Computed values

We ran r²SCAN+D3(BJ)-ATM+SOC on Hf substituting for Nb in A15 Nb3Sn (1 in every 24 substituted) and found that its substitution energy is 0.1 eV. We ran vdW-DF2 on Mg substituting for Cu in Na5CuO2S in P4/mmm (1 in every 4 substituted) and found that its substitution energy is -0.6 eV. We ran r²SCAN on Ge substituting for Al (site 1 of 3) in TiAl5 in C2/m (1 in every 30 substituted) and found that its substitution energy is 0.3 eV. When Te substituting for Se in a sheet of Hf2S3Se (1 in every 6 substituted) is calculated with MS0 (remark: doubtful: it includes the strain energy of another functional's geometry), the substitution energy is 0.9 eV. We ran PBEsol on Ga substituting for Zn in RhPt3Zn4 in P4/mmm (1 in every 16 substituted) and found that its substitution energy is -0.4 eV. When Bi substituting for Te (next to 3 Sc) in Sc2GeSb2Te7 in P-3m1 (1 in every 21 substituted) is calculated with r²SCAN+rVV10 (remark: doubtful), the substitution energy is 2.2 eV. When Ge substituting for Se (site 1 of 4) in 6R-TaSe2 (1 in every 16 substituted) is calculated with r²SCAN (remark: doubtful: it includes the strain energy of another functional's geometry), the substitution energy is 2.4 eV. When Rh substituting for Ir in α-Li2IrO3 (1 in every 6 substituted) is calculated with r²SCAN+D3(BJ)-ATM, the substitution energy is -0.2 eV. We ran r²SCAN on Zn substituting for Mg in Ca2MgPt4Al3 in P-4m2 (1 in every 4 substituted) and found that its substitution energy is 0.1 eV. We ran r²SCAN+SOC on Pb substituting for Sn in CaCuSn in Pnma (1 in every 8 substituted) (remark: doubtful: it includes the strain energy of another functional's geometry) and found that its substitution energy is 0.3 eV. We ran PBEsol on Te substituting for S (next to 2 La and 4 Y) in La3Y5S8 in R-3m (1 in 16) and found that its substitution energy is 1.9 eV. We ran HSE06 on Sn substituting for Ga in IrGa4Al in I4/mcm (1 in every 16 substituted) and found that its substitution energy is 0.1 eV. We ran r²SCAN on Mn substituting for Zr (6-fold site) in Zr3AlC2 MAX phase in P63/mmc (1 in 18) and found that its substitution energy is 4.6 eV. When Zr substituting for Y in cubic Laves phase YCo2 in Fd-3m (1 in every 8 substituted) is calculated with PBEsol, the substitution energy is -0.3 eV. When Sb substituting for Te in Sn2S3Te in P3m1 (1 in 4) is calculated with TM (remark: doubtful: it includes the strain energy of another functional's geometry), the substitution energy is 0.5 eV. When Pb substituting for B in Cu2AlBSe4 in I-4 (1 in 4) is calculated with r²SCAN+rVV10, the substitution energy is 0.9 eV.